Calculated properties

At the HSEsol+SOC level, YLiTe2 (I4_1/amd) shows a bulk modulus B of 42 GPa.